Q: What does r²SCAN on r²SCAN+rVV10 geometries give for a surface As atom (bonded to Ga and In, and to O of the adsorbate; 1.1 Å above the adsorbate-free surface's top heavy atom) beside intact adsorbed O2 on clean In₀.₅Ga₀.₅As(110) (adsorbate coverage of 0.69 per nm²) (remark: the alloy is an ordered stand-in; a bond of the surface opens)?
A: The initial-state Bader charge of As (no core hole) is 0.18 e and the Bader charge of As with the core hole (hole charge included) is 0.16 e.

Task: estimate the PBEsol result for cubic aluminium arsenide (AlAs) (F4̄3m) (under uniaxial strain perpendicular to (111), in-plane lattice parameters fixed).
Answer: true tensile stress at 1.2% strain 1.65 GPa, true tensile stress at 3% strain 4.03 GPa, true tensile stress at 6% strain 7.52 GPa, true tensile stress at 9% strain 10.4 GPa, true tensile stress at 12% strain 12.5 GPa and true tensile stress at 15% strain 13.8 GPa

Task: estimate the r2SCAN result for a Ga atom (bonded to 4 O; 2.91 Å from the defect) at interstitial H (charge -1; as H on metal; nearest metals Zn at 1.6 Å, Ga at 1.8 Å, Ga at 2.4 Å, Ga at 2.8 Å and Ga at 2.9 Å) in amorphous multicomponent oxide with In, Ga and Zn cations in a mole ratio of 1:4:1 (remark: not checked against measurements; a learned potential made the glass; usually not the lowest form at this charge; includes a lasting rearrangement of the glass; without the cell's charged background, about 0.2 eV higher per unit of positive charge; with the core hole its sign may differ).
Answer: initial-state Ga 1s core-level binding energy shift relative to the Ga average in the defect-free film 0.46 eV and Ga 1s binding energy shift in the initial-state approximation, relative to the same atom without the defect 0.10 eV

Task: estimate the rev-vdW-DF2 result for the reaction HF* → F* + H* on Ru/Si-terminated CsCl-type RuSi(110) precovered with 14.4 F per nm² (slab cell with a surface area of 0.97 nm²) (remark: this method missed its lab check on clean surfaces' barriers; the surface itself rearranges; the layer rearranges into a lower form than its reference; an adsorbed state may be short-lived; the layer has a lower arrangement that the search missed; counts from the reactant's rearranged layer; the search may have missed a lower arrangement of the layer; may include a further rebuilding of the surface; the layer is metastable).
Answer: barrier height from the adsorbed reactant to the transition state 1.50 eV

Q: What does r²SCAN+rVV10//rev-vdW-DF2 give for the decomposition of Si₃H₈* to SiH₃SiHSiH₃* + H* over Co/Si-terminated CoSi(100) in the presence of coadsorbed CH₂CHCH₂ (3.4 nm⁻²) (slab cell with a surface area of 1.17 nm²) (remark: the same calculation in rev-vdW-DF2 missed its lab check on clean surfaces' barriers; the layer rearranges into a higher form than its reference, and a lower one may exist; the slab's lower magnetic state isn't used; the clean surface's value is doubtful)?
A: The transition-state destabilisation relative to the clean surface, both energies referenced to the gas (positive = less stable) is 2.06 eV.

Task: estimate the RPBE on r²SCAN geometries result for Ta at the Al position (Ta(Al)) in tetragonal niobium trialuminide (NbAl₃) (I4/mmm) (most stable of the symmetry-inequivalent sites) (remark: not checked against measurements).
Answer: defect formation energy of dissolved Ta, chemical potentials fixed by bulk Ta and bulk Al 1.30 eV

Q: What does HSE06 give for Pd at the Ga position (Pd(Ga)) in gallium monoarsenide (GaAs) (charge 0, spin 3/2, about Td symmetry, nucleus: As with 4 Ga at 2.45 to 2.46 Å, 10.12 Å from the atom with the most spin, mean of 12 alike) (remark: the ground state is unsure; the isotropic part lacks core polarization; in a test radical the isotropic part was over 25% off the all-electron value)?
A: The ⁷⁵As principal hyperfine coupling constant of smallest magnitude is 2.52 MHz, the ⁷⁵As principal hyperfine coupling constant of intermediate magnitude is 2.54 MHz and the largest-magnitude principal value of the ⁷⁵As hyperfine tensor is 4.81 MHz.

Task: estimate the harmonic transition-state theory on optB88-vdW//rev-vdW-DF2 result for the dissociation of adsorbed SiHOCH₃ into adsorbed SiOCH₃ and adsorbed H on the Si-terminated (021) surface of ZrSi₂ (c < a < b setting) (remark: the same calculation in rev-vdW-DF2 missed its lab check on barriers; the barrier may be too low, as DFT didn't follow the whole path).
Answer: log10 of the rate constant of the forward reaction in s⁻¹ at 200 °C 11.1, log10 of the rate constant of the forward reaction in s⁻¹ at 300 °C 11.6, log10 of the rate constant of the forward reaction in s⁻¹ at 400 °C 12.0 and 300 °C reverse rate constant per site at unit coverages, log10(k/s⁻¹) 5.6

Task: estimate the rev-vdW-DF2 result for cyclo-C(CH₃)(NCH₃)N(CH₃)SiH adsorbed on Ni(111) (remark: some starts fell apart, so it may be short-lived).
Answer: net Bader charge of the adsorbate 0.04 e, ΔWF on adsorption, 0.85 nm² per adsorbate -1.46 eV and largest harmonic frequency of the adsorbed species 3004 1/cm

Q: What does HSE06 ΔSCF on r²SCAN+rVV10 geometries give for an O atom (bonded to O and 2 Zn of the surface) of adsorbed atomic O on hydroxylated wurtzite ZnO(0001) with a bridging OH density of 5.6 × 10¹⁴ cm⁻² (adsorbate coverage of 0.92 per nm²) (remark: the slab has an unscreened polarization field; the slab's own field lowers the top's lines by roughly 0.2 eV against the substrate's; a bond of the surface opens; less sure, as electrons probably drifted into a level that the hole pulls down)?
A: The O 1s core ionization energy (relative to the vacuum level of the surface with no adsorbate, calibrated using one experimental peak) is 534.83 eV and the EB(O 1s) − EB(substrate O 1s) is 1.71 eV.

Q: What does PBEsol give for the band of the Si-O stretch of O bonded to Mo and Si (mixed with the Mo-O stretch of O bonded to Mo and Si; motion of the slab's own bonds; one mode per cell) at the reacting site after the step O-H* + MoO2Cl2 → O-MoO2Cl* + HCl on OH-terminated Si(111) (one OH per surface Si atom) (1.2 nm² per periodic cell) (remark: not checked against measurements; an idealized termination; the product may have lower forms)?
A: The out-of-plane IR intensity per cell is 2.9 km/mol.

Q: What does LAK on r²SCAN geometries give for an H atom (of a hydroxyl; nearest O at 0.967 and 2.54 Å; its O has Zn at 2.02 Å (which has 4 O), Ga at 2.10 Å (5 O), Zn at 2.28 Å (3 O)) at interstitial H (charge -1; as a hydroxyl; nearest metals Zn at 2.3 Å, Zn at 2.5 Å, Ga at 2.6 Å, Ga at 2.6 Å and Zn at 2.7 Å) in amorphous multicomponent oxide with In, Ga and Zn cations in a mole ratio of 1:3:6 (remark: such values missed their lab check, which had only other elements; a learned potential made the glass; it may ionize in a larger cell; metals trap two of the electrons, and in HSE06 such forms are almost never as stable as charge +1)?
A: The ²H C_Q is 0.301 MHz and the EFG asymmetry parameter η is 0.01.

Q: What does B3LYP-D4/C-PCM give for the third transition state in the aqueous cleavage of the B-O bond of B(OH)2-OPO(OH)2 (a cluster model of borophosphosilicate glass) by H3PO4 (3 further explicit waters, etchant at 1 mol/L, associative path; at this point: B-O breaks and H transfer)?
A: The B–O(leaving group) distance is 1.995 Å and the modulus of the imaginary frequency ωi is 202 1/cm.

Task: estimate the harmonic transition-state theory on r²SCAN+rVV10//rev-vdW-DF2 result for WO₂Cl₂* → WOCl₂* + O* on Cl-precovered, Si-terminated tetragonal WSi₂(112) (8.0 Cl/nm²) (slab cell with a surface area of 1.24 nm²) (remark: the same calculation in rev-vdW-DF2 missed its lab check on clean surfaces' barriers; the surface itself rearranges; the layer rearranges into a higher form than its reference, and a lower one may exist; an adsorbed state may be short-lived; the layer has a lower arrangement that the search missed; may include a further rebuilding of the surface; may be too fast, as any rise to the separated fragments isn't counted).
Answer: log10 of the rate constant of the forward reaction in s⁻¹ at 200 °C 4.2, log10 of the rate constant of the forward reaction in s⁻¹ at 300 °C 5.7 and log10 of the rate constant of the forward reaction in s⁻¹ at 400 °C 6.8

Q: What does rev-vdW-DF2 give for NO on Ir(111) with 1.9 hfac nm⁻² preadsorbed (1.61 nm² cell, hfac: hexafluoroacetylacetonate)?
A: The shortest N–Ir bond length between adsorbate and surface is 2.07 Å and the N–O bond length in the adsorbate is 1.21 Å.

Q: What does r²SCAN + T-matrix give for W at an interstitial site (Wᵢ) in c-boron nitride (zero net charge) (remark: not checked against measurements)?
A: The minimum resonant phonon-scattering frequency, sharp or broad, from the phase shifts δ(ω) is 5.0 THz.

Task: estimate the transition-state theory on CCSD(T)//PBE0-D3(BJ) result for the gas-phase reaction RuCl3 + H2 → RuHCl2 + HCl (remark: not checked against measurements; the program warned about an electronic state; oxidative addition wasn't searched).
Answer: log10 of the reaction frequency per molecule (s⁻¹) in 100 Pa of co-reactant at 200 °C -1.3, log10 of the reaction frequency per molecule (s⁻¹) in 100 Pa of co-reactant at 300 °C -0.3 and log10 of the reaction frequency per molecule (s⁻¹) in 100 Pa of co-reactant at 400 °C 0.4

Q: What does TASK on r²SCAN+rVV10 geometries give for HfS₂(P-3m1):Ta_Hf 2.08%, 3.1×10²⁰ cm⁻³ (layered bulk crystal, periodic neutral dopants, pristine r2SCAN+rVV10 cell, no SOC) (remark: not checked against measurements)?
A: The supercell magnetic moment per dopant atom is 1 μB, the local magnetic moment of Ta is 0.53 μB and the magnetic moment on the nearest neighbors of Ta is -0.05 μB.

Q: What does r2SCAN give for an O atom (neighbours Ga at 1.81 Å (which has 4 O), Zn at 1.97 Å (5 O), In at 2.12 Å (4 O); 3.86 Å from the defect) at interstitial H (charge -1; as H on metal; nearest metals In at 1.8 Å, In at 2.2 Å, Zn at 2.4 Å, Ga at 3.1 Å and Ga at 3.3 Å) in InGaZnO₄ in the amorphous phase (remark: such values missed their lab check; a learned potential made the glass; usually not the lowest form at this charge; includes a lasting rearrangement of the glass)?
A: The ¹⁷O NMR quadrupolar coupling parameter C_Q is 5.44 MHz and the EFG asymmetry parameter η is 0.39.

Task: estimate the ωB97X-D3(BJ) result for the bimolecular gas-phase exchange TiH₂Cl₂ + AlH₃ → TiH₃Cl + AlH₂Cl.
Answer: length of the newly formed Ti–H bond in the first product 1.68 Å, MBO(Ti–H) for the new bond in the first product 0.97, partial atomic charge (Hirshfeld) on Ti in product 1 0.52 e, newly formed Al–Cl bond distance in product 2 2.10 Å, Mayer's bond order for the new aluminum-chlorine bond in the second-listed product 1.18 and q_Hirshfeld(Al) in product 2 0.52 e

Q: What does G0W0@ωB97X-D3(BJ)//ωB97X-D3(BJ) give for gaseous mmp (name: 1-methoxy-2-methyl-2-propoxyl radical) (remark: not checked against measurements)?
A: The binding energy of occupied level 25, counted from the highest, with levels of like energy grouped is 24.9 eV, the binding energy of occupied level 26, counted from the highest, with levels of like energy grouped is 30.0 eV, the binding energy of occupied level 27, counted from the highest, with levels of like energy grouped is 31.4 eV and the binding energy of occupied level 28, counted from the highest, with levels of like energy grouped is 32.2 eV.

Task: estimate the TASK on r²SCAN geometries result for cubic ZnS (F-43m) with Br on 6.25% of the S sites (1.6×10²¹ cm⁻³) (periodic array of neutral dopants, at the undoped r2SCAN lattice, no spin-orbit coupling) (remark: not checked against measurements; the Fermi level is uncertain; the sampled k-points may miss some valleys).
Answer: penetration of the Fermi level into the conduction band 0.966 eV

Q: What does r2SCAN give for Ni_i in amorphous Ga₂O₃ (charge state +3, averaged over the lowest-energy site in each cell) (remark: this method missed its lab check; a learned potential made the glass)?
A: The nearest-neighbour distance from Ni is 1.80 Å.

Q: What does PBEsol on HSE06 geometries give for a complex of Ta at the Hf position and Sc at the Hf position (Ta(Hf)–Sc(Hf)) in ordered Hf₀.₅Zr₀.₅O₂ (Pc) (spin-1/2 center of approximate C1 symmetry in the +1 charge state, polar o-phase, Hf and Zr ordered on alternate (001) planes)?
A: The total spin population on the Hf atoms is -0.01 electrons, the total spin population on the O atoms is 1.04 electrons, the total spin population on the Sc atoms is -0.01 electrons, the total spin population on the Ta atoms is 0.00 electrons and the total spin population on the Zr atoms is -0.02 electrons.